First-principles data

1. MgZrZn (space group P4/nmm), +3.6% biaxial strain in the (001) plane, other dimensions held: SCAN DOS near EF (about ±0.2 eV) 0.672 states/eV per atom
2. CaMg2Bi2 (space group P-3m1), at 2 GPa: GGA-PBEsol calculated lowest direct band-gap energy E_dir 0.684 eV
3. ScAgGa (space group Amm2): optPBE-vdW DOS near EF (about ±0.4 eV) 0.683 states/eV per atom
4. rock-salt barium telluride, at 2 GPa: BLYP direction-averaged hole mass mh (harmonic mean) 0.361 m₀
5. strontium aluminum niobate (space group P4/mmm): HSE12 calculated band gap Eg 2.34 eV
6. YMnPb (space group P63/mmc), using the ScMnPb cell parameters: PBEsol+DMFT long-time d-shell moment in the paramagnet (maximum over sites) 3.410 μB, maximum short-time (τ = 0) d-shell moment 3.571 μB
7. CaYIr4 (space group F-43m): WC ΔEf -0.63 eV atom⁻¹
8. AuAsS (space group Pnma), using the CuAsS cell parameters: GGA-PBEsol DOS near EF (about ±0.4 eV) 0.211 states/eV per atom
9. Ti2NiAl3 (space group R-3m): HISS cell volume per atom 14.5 Å³ per atom
10. LaLuCo2Si2 (space group Imma): LDA+U DOS near EF (about ±0.4 eV) 0.717 states/eV per atom
11. TiSnPtS6 (space group R3), biaxial ε∥ = -1.2%, (0001) plane: HLE16 calculated band gap Eg 0.86 eV
12. Ba3PtO4 (space group I4/mmm), biaxial ε∥ = -1%, (001) plane: PET-OMat-S+D3(BJ) (machine-learned potential) strain energy Es 3.489 meV/atom, average in-plane stress (tensile positive) -3.100 GPa